crystal; symmetry; theory; result
orthorhombic LaTaN₂; Pnma; DFT (r2SCAN); "Bader volume averaged over La sites 18.2 Å3; Bader volume averaged over Ta sites 12.8 Å3; Bader volume averaged over N sites 12.5 Å3"
cubic Rb₂KAlH₆; Fm3̄m; DFT (r2SCAN); "Bader volume averaged over Rb sites 27.5 Å3; Bader volume averaged over K sites 20.3 Å3; Bader volume averaged over Al sites 4.7 Å3; Bader volume averaged over H sites 13.3 Å3"
La3NiN; Pnma; DFT (r2SCAN); "Bader volume averaged over La sites 24.9 Å3; Bader volume averaged over Ni sites 28.4 Å3; Bader volume averaged over N sites 15.5 Å3"
tetragonal Ca₂Ir₄InSn₃; P4̄m2; DFT (r2SCAN); "Bader volume averaged over Ca sites 14.3 Å3; Bader volume averaged over Ir sites 26.6 Å3; Bader volume averaged over In sites 18.5 Å3; Bader volume averaged over Sn sites 20.0 Å3"
Cs2CdF5; P4/mmm; DFT (r2SCAN); "Bader volume averaged over Cs sites 35.4 Å3; Bader volume averaged over Cd sites 12.3 Å3; Bader volume averaged over F sites 16.6 Å3"
monoclinic Sr₂GeAsP; P2₁/m; r2SCAN+rVV10; "Bader volume averaged over Sr sites 20.1 Å3; Bader volume averaged over Ge sites 22.6 Å3; Bader volume averaged over As sites 40.3 Å3; Bader volume averaged over P sites 31.7 Å3"
orthorhombic Y₅PtGa₂; Pbam; DFT (r2SCAN); "Bader volume averaged over Y sites 18.3 Å3; Bader volume averaged over Pt sites 40.1 Å3; Bader volume averaged over Ga sites 36.7 Å3"
rhombohedral Pb₃As₂Te₂S₄; R3̄m; r2SCAN+rVV10; "Bader volume averaged over Pb sites 23.6 Å3; Bader volume averaged over As sites 19.5 Å3; Bader volume averaged over Te sites 36.0 Å3; Bader volume averaged over S sites 25.8 Å3"
Hf3Ni; Cmcm; DFT (r2SCAN); "Bader volume averaged over Hf sites 19.0 Å3; Bader volume averaged over Ni sites 19.7 Å3"
YSc3Pt4; P4/mmm; DFT (r2SCAN); "Bader volume averaged over Y sites 13.6 Å3; Bader volume averaged over Sc sites 10.3 Å3; Bader volume averaged over Pt sites 26.0 Å3"
triclinic C₁₈H₂₄O₂; P1̄; r2SCAN+rVV10; "Bader volume averaged over C sites 9.2 Å3; Bader volume averaged over H sites 6.6 Å3; Bader volume averaged over O sites 13.9 Å3"
hexagonal LaCoP; P6₃/mmc; DFT (r2SCAN); "Bader volume averaged over La sites 21.1 Å3; Bader volume averaged over Co sites 15.3 Å3; Bader volume averaged over P sites 20.9 Å3"
rhombohedral aluminium monosulfide; R3̄m; r2SCAN+rVV10; "Bader volume averaged over Al sites 8.2 Å3; Bader volume averaged over S sites 32.3 Å3"
ZrTa2Tc3; P4/mmm; DFT (r2SCAN); "Bader volume averaged over Zr sites 13.2 Å3; Bader volume averaged over Ta sites 14.0 Å3; Bader volume averaged over Tc sites 19.2 Å3"
cubic Cs₄PaU₃O₁₂; Im3̄m; r2SCAN+U; "Bader volume averaged over Cs sites 27.6 Å3; Bader volume averaged over Pa sites 15.8 Å3; Bader volume averaged over U sites 15.5 Å3; Bader volume averaged over O sites 14.0 Å3"
orthorhombic VW₅Ir₆; Immm; DFT (r2SCAN); "Bader volume averaged over V sites 9.1 Å3; Bader volume averaged over W sites 13.2 Å3; Bader volume averaged over Ir sites 16.9 Å3"
CoAu6Zn12; R-3m; DFT (r2SCAN); "Bader volume averaged over Co sites 11.2 Å3; Bader volume averaged over Au sites 21.3 Å3; Bader volume averaged over Zn sites 13.4 Å3"
monoclinic AuAlTe; C2/m; r2SCAN+rVV10; "Bader volume averaged over Au sites 31.0 Å3; Bader volume averaged over Al sites 6.9 Å3; Bader volume averaged over Te sites 35.0 Å3"
tetragonal Ca₅Ge₂Si; I4/mcm; DFT (r2SCAN); "Bader volume averaged over Ca sites 16.4 Å3; Bader volume averaged over Ge sites 38.8 Å3; Bader volume averaged over Si sites 58.3 Å3"
monoclinic La₆PtP₂Se₃; C2/m; r2SCAN+rVV10; "Bader volume averaged over La sites 22.7 Å3; Bader volume averaged over Pt sites 34.6 Å3; Bader volume averaged over P sites 32.0 Å3; Bader volume averaged over Se sites 33.5 Å3"
triclinic Na₂CuHgCl₆; P1; r2SCAN+U+rVV10; "Bader volume averaged over Na sites 9.3 Å3; Bader volume averaged over Cu sites 11.4 Å3; Bader volume averaged over Hg sites 21.2 Å3; Bader volume averaged over Cl sites 30.7 Å3"
tetragonal Sr₂Pt₃Al₄Ge; P4̄m2; DFT (r2SCAN); "Bader volume averaged over Sr sites 17.9 Å3; Bader volume averaged over Pt sites 34.8 Å3; Bader volume averaged over Al sites 8.5 Å3; Bader volume averaged over Ge sites 25.8 Å3"
Ba11Sr4; P42/mnm; DFT (r2SCAN); "Bader volume averaged over Ba sites 62.8 Å3; Bader volume averaged over Sr sites 72.2 Å3"
Ba4As2BrCl; P2/m; r2SCAN+rVV10; "Bader volume averaged over Ba sites 30.3 Å3; Bader volume averaged over As sites 46.9 Å3; Bader volume averaged over Br sites 42.8 Å3; Bader volume averaged over Cl sites 38.5 Å3"
cubic FeRuIrGe; F4̄3m; DFT (r2SCAN); "Bader volume averaged over Fe sites 9.4 Å3; Bader volume averaged over Ru sites 15.2 Å3; Bader volume averaged over Ir sites 17.8 Å3; Bader volume averaged over Ge sites 11.8 Å3"
rhombohedral Ni₂IrPt₂; R3̄m; DFT (r2SCAN); "Bader volume averaged over Ni sites 10.5 Å3; Bader volume averaged over Ir sites 15.4 Å3; Bader volume averaged over Pt sites 15.6 Å3"
monoclinic monopotassium phosphate; Cc; DFT (r2SCAN); "Bader volume averaged over K sites 20.3 Å3; Bader volume averaged over H sites 1.2 Å3; Bader volume averaged over P sites 2.9 Å3; Bader volume averaged over O sites 17.7 Å3"
orthorhombic NbPtGe; Pnma; DFT (r2SCAN); "Bader volume averaged over Nb sites 14.6 Å3; Bader volume averaged over Pt sites 19.5 Å3; Bader volume averaged over Ge sites 14.1 Å3"
monoclinic Rb₂ZrCl₂F₄; C2/m; DFT (r2SCAN); "Bader volume averaged over Rb sites 27.0 Å3; Bader volume averaged over Zr sites 10.4 Å3; Bader volume averaged over Cl sites 33.8 Å3; Bader volume averaged over F sites 17.6 Å3"
MgTi8O16; P1; r2SCAN+U; "Bader volume averaged over Mg sites 4.3 Å3; Bader volume averaged over Ti sites 7.4 Å3; Bader volume averaged over O sites 13.3 Å3"
Pt4AuIn; P21/m; DFT (r2SCAN); "Bader volume averaged over Pt sites 17.0 Å3; Bader volume averaged over Au sites 16.7 Å3; Bader volume averaged over In sites 13.0 Å3"
Pb2SnAs2S6; P-3; r2SCAN+rVV10; "Bader volume averaged over Pb sites 24.7 Å3; Bader volume averaged over Sn sites 22.3 Å3; Bader volume averaged over As sites 20.4 Å3; Bader volume averaged over S sites 28.1 Å3"